At the r2SCAN level, CuPO$_3$ (space group P2$_1$2$_1$2$_1$) shows a bulk modulus B of 13 GPa. According to PBEsol, ordered Zr$_{0.75}$Ti$_{0.25}$N (space group I4/mmm) has a logarithmic average phonon frequency ω$_{log}$ of 26.1 meV, a λ$_L$ (clean limit) of 34 nm, a coherence length ξ of the defect-free superconductor of 50 nm, a superconducting gap anisotropy on the Fermi surface of 34 % and a λ⟨ω²⟩ of 1095 meV². At the r2SCAN level, Cs$_2$BiSb (space group P2$_1$2$_1$2$_1$) shows an elastic shear modulus of 5 GPa and a Young modulus of 13 GPa. According to r2SCAN, Mg$_3$W$_2$Mo$_3$N$_{10}$ (space group R3m) has a ΔH$_f$ of -0.85 eV/atom. At the Boltzmann equation in r2SCAN level, BeGeN2 (space group P-4m2) (temperature: 300) shows an isotropic average of the lattice thermal conductivity at 300 K at the r2SCAN level of 116.2 W/m·K, a smallest principal value of the lattice thermal conductivity tensor at 300 K from the Boltzmann transport equation with r²SCAN of 67.30 W/m·K, a κ$_{ph}$ anisotropy ratio (max/min, 300 K, r2SCAN-BTE) of 2.09, a r2SCAN Boltzmann-equation mean phonon linewidth relative to frequency at 300 K of 0.20 % and a coherence fraction κ$_C$/(κ$_P$ + κ$_C$) at 300 K from r2SCAN BTE calculations of 0.00 %. At the r2SCAN+U level, the (111) surface of BiFeO3 (space group Pna21) shows a surface formation energy of 0.83 J/m^2. According to r2SCAN, ordered Cd$_{0.5}$Zn$_{0.5}$P$_2$ (space group Pc) has an atomic volume of 21.4 Å³ per atom. At the r2SCAN level, Ac$_2$MnO$_4$ (space group P4$_2$/ncm) shows a net magnetic moment μ of 0.00 μ_B/atom. According to r2SCAN+rVV10, from the optical spectrum, Mg$_2$ZrS$_3$ (space group P-3m1) has a plasma frequency of the conduction electrons of 2.73 eV. According to phonons alone in r2SCAN, at 300 K, Ca$_3$MgPd$_3$ (space group Cmcm) (spin-orbit: if heavy) has a phonon-limited electrical resistivity at 300 K (r2SCAN, including any spin-orbit correction) of 12.16 μΩ-cm and an electron MFP at 300 K (r²SCAN, incl. SOC correction if any) of 18.7 nm. According to r2SCAN, Nd$_2$NiRh$_3$Ge$_4$ (space group P-4m2) has a superconducting gap variation over the Fermi surface (r2SCAN) of 32 %, a coherence length ξ of the defect-free superconductor of 47 nm, an intrinsic London penetration depth calculated with r²SCAN of 84 nm, a λ⟨ω²⟩ (r2SCAN) of 221 meV² and an α²F-weighted log-average phonon energy from r2SCAN of 14.1 meV. According to Boltzmann equation in r2SCAN, Cu2AuVSe4 (space group P-42m) (temperature: 300) has a direction-averaged lattice contribution to the thermal conductivity at 300 K from Boltzmann transport theory at the r2SCAN level of 2.36 W/m·K, a smallest principal value of the lattice thermal conductivity tensor at 300 K from the Boltzmann transport equation with r²SCAN of 2.17 W/m·K, a κ$_{ph}$ anisotropy ratio (max/min, 300 K, r2SCAN-BTE) of 1.13, a r2SCAN Boltzmann-equation mean phonon linewidth relative to frequency at 300 K of 2.41 % and a coherence fraction κ$_C$/(κ$_P$ + κ$_C$) at 300 K from r2SCAN BTE calculations of 2.41 %.